Simulation summary

r2SCAN on r2SCAN+rVV10 geometries run on amorphous Si3N4 with 4.3 NH2 and 4.3 NH per nm², surface N atom (bonded to 3 Si, and to Hf of the adsorbate; 1.4 Å below the adsorbate-free surface's top heavy atom) beside reacted HfI4 (split into HfI3 (on N) and I (on Si)), coverage 0.86 per nm² (remark: one small patch, and a learned potential made the glass; the surface is metastable, as it has a lower form; other products may be lower) finished: ground-state Bader charge of N = -2.25 e, atoms-in-molecules (AIM) charge on N with the core vacancy present and its charge counted = -1.72 e
optB88-vdW//rev-vdW-DF2 run on the reaction SiCl2I* → SiCl2* + I* on Ni/Si-terminated NiSi(111) (remark: the same calculation in rev-vdW-DF2 missed its lab check) finished: E_a from the adsorbed reactant = 0.08 eV
DFT-r2SCAN run on amorphous In-Ga-Zn oxide (In:Ga:Zn = 3:1:2), Ga atom (bonded to 4 O; 3.25 Å from the defect) (the lower in shift of 2 such) at interstitial H (charge -1; as a hydroxyl; nearest metals Zn at 2.2 Å, In at 2.5 Å, In at 2.7 Å, Ga at 3.3 Å and Ga at 3.3 Å) (remark: not checked against measurements; a learned potential made the glass; the structure isn't a minimum in HSE06; it may ionize in a larger cell; metals trap two of the electrons, and in HSE06 such forms are almost never as stable as charge +1; includes a lasting rearrangement of the glass; without the cell's charged background, about 0.2 eV higher per unit of positive charge; with the core hole its sign may differ) finished: Ga 1s BE shift (initial state only) vs. mean Ga BE of the defect-free film = 0.21 eV, ΔE_B(Ga 1s, initial state) with respect to the same site in the defect-free cell = 0.11 eV
rev-vdW-DF2 run on HCl on N-precovered Rh(111) (6.0 N/nm²), A = 1.01 nm² (remark: this method missed its lab check on clean surfaces; the layer has a lower arrangement that the search missed) finished: adsorption energy E_ads (negative = bound) = -0.54 eV, ΔE_ads relative to the clean surface (positive = weaker adsorption) = -0.22 eV
ωB97M-V//ωB97X-D3(BJ) run on the gas-phase dissociative ionization e⁻ + H2Se → SeH + H⁺ + 2 e⁻ (remark: not checked against measurements) finished: thermodynamic threshold (T = 0 K) = 16.71 eV
ωB97M-V//ωB97X-D3(BJ) run on gaseous GaMe3(OMe2), name: (dimethyl ether)trimethylgallium (remark: not checked against measurements; the ion is at best metastable) finished: anion VDE (anion is a weakly bound complex of fragments) = 0.70 eV
BEEF-vdW on rescaled rev-vdW-DF2 geometries run on inward transport of hydrogen atoms at the (111)-oriented aluminum surface, hydrogen coverage 2.0 nm⁻², from the most favorable site on the surface to the most favorable one at most 2.15 Å beneath it finished: overall ΔE‡ (no ZPE correction) = 0.63 eV
PBE0-D3(BJ) on r2SCAN+rVV10 geometries run on methyl-terminated OSG (SiCOH) with Me/Si ≈ 0.33 (Si30C10O55H30 cell), reaction Si-O + HCl → Si-Cl + H-O of one molecule with one Si-O bond, at the bond giving the lowest saddle point located (remark: barely checked against measurements; the glass is a bond-switching model; probably about 0.2 eV too low, to judge by coupled cluster on molecules) finished: barrier height from the molecule's lowest-energy configuration adjacent to the bond = 1.20 eV